First-principles data

Within HSE06, Li substituting for Pd in PdRhSc2 (space group No. 123) (on 1 of 8 sublattice sites) is found to have a density of states N(E) averaged over approximately E_F ± 0.4 eV of 0.417 states/eV per atom.
The (11-20) surface plane of ordered Mg0.5Zn0.5S (space group No. 156) (5.8 Å thin film) was studied in mBEEF (remark: doubtful: it includes the strain energy of another functional's geometry), where its γ_surf equals 0.5 J/m2.
Sb substituting for Te (next to 1 Hg and 3 Zn) in HgZn3SeTe3 (space group P3m1) (1 in 12) was studied in HSE06, where its calculated largest energy gap near the Fermi level equals 0.641 eV and its calculated HOMO-LUMO gap equals 0.000 eV.
Within sX-LDA, the (110) surface plane of BiCaO2Cl (space group No. 11) (10.2 Å thin film) is found to have a calculated lowest direct bandgap of 3.982 eV.
Within HSE06, GaAl3N3P (space group Cm) is found to have a calculated largest energy gap near the Fermi level of 1.103 eV and a calculated HOMO-LUMO gap of 1.103 eV.
The (100) surface plane of CdCsAs (space group No. 129) (13.8 Å thin film) was studied in HISS, where its calculated lowest direct bandgap equals 1.117 eV.
Al2GaIn3N6 (space group No. 5) was studied in PBEsol, where its polycrystalline P-wave velocity equals 6.712 km/s, its shear sound speed (polycrystalline) equals 3.622 km/s and its Debye temperature Θ_D from the average sound velocity equals 513.1 K.
A (100) slab of CoRh2W (thickness ≈ 8 Å, indexed as {0001} in the underlying hexagonal cell) was studied in rev-vdW-DF2, where its density of states N(E) averaged over approximately E_F ± 0.2 eV equals 0.925 states/eV per atom, its spin polarisation of the electronic states near the Fermi level equals -18.61 % and its highest spin magnetic moment among all atomic sites equals 0.891 μ_B.
Within r2SCAN+SOC, GaCu3La2Ge4 (space group No. 115) is found to have a density of states N(E) averaged over approximately E_F ± 0.4 eV of 0.255 states/eV per atom.
Si substituting for Al (next to 3 As and 1 P) in Al3In3PAs5 (space group No. 6) (on 1 of 6 sublattice sites) was studied in DD-PBE0, where its calculated HOMO-LUMO gap equals 0.000 eV.
The (001) surface plane of ScY4As5 (space group No. 87) (8.5 Å thin film) was studied in r2SCAN+SOC (remark: doubtful: it includes the strain energy of another functional's geometry), where its γ_surf equals 0.7 J/m2.
Within r2SCAN+rVV10, the (110) surface of CrGeO4 (space group I41md) (8.8 Å film) is found to have a work function Φ of 7.1 eV.
Within HSE06, Y8GeAs3Te3 (space group No. 166) is found to have a density of states N(E) averaged over approximately E_F ± 0.4 eV of 0.351 states/eV per atom.
Cr substituting for Pb (6-fold site) in Pb3O4 (space group P42/mbc) (1 in 12) was studied in r2SCAN (remark: doubtful), where its substitutional energy equals -2.9 eV.
Sn substituting for Ga (4-fold site) in Ga2Rh2Y (space group No. 67) (on 1 of 12 sublattice sites) was studied in HSE06, where its substitutional energy equals 0.3 eV.
Within PBEsol, the (11-20) surface of SrCu (space group R-3m) (8.5 Å film) is found to have a work function Φ of 2.9 eV.
Within LDA (VWN), a (10-10) film of Y2Pt4InAl (about 8 Å thick) is found to have a density of states N(E) averaged over approximately E_F ± 0.2 eV of 0.484 states/eV per atom.
The (100) surface of Pd4AuSn (space group C2/m) (4.2 Å film) was studied in PBEsol+DMFT, where its largest local d moment surviving at long times in the paramagnet equals 0.029 μ_B, its largest instantaneous d-shell moment m_inst equals 0.615 μ_B and its quasiparticle mass enhancement equals 1.031.
Within r2SCAN, NaHgPbSb (space group F-43m) is found to have an E_f of -0.2 eV atom⁻¹.
Within PET-MAD-S 1.6 (machine-learned potential), the (010) surface plane of Zr5CaN6 (space group No. 12) (4.9 Å thin film) is found to have a γ_surf of 3.5 J/m2.
Pt6Rh2Ru (space group No. 12) was studied in PBEsol, where its E_f equals 0.0 eV atom⁻¹.
Within HSE06, the (11-20) surface of CoCu3 (space group P-6m2) (6.2 Å film) (remark: doubtful: the cells may be in different spin or electronic states, so their differences needn't come from the stated change) is found to have a work function Φ of 4.2 eV.
Within r2SCAN, a neutral Zn vacancy in Mg3Cu2Zn2P4 (space group P-3m1) (33-atom cell) is found to have an average outward displacement of the defect's nearest neighbors of -0.067 angstrom and a displacement d_max of the most displaced host atom of 0.730 angstrom.
CuPdLaCa (space group No. 38) was studied in r2SCAN+SOC, where its density of states N(E) averaged over approximately E_F ± 0.4 eV equals 0.649 states/eV per atom.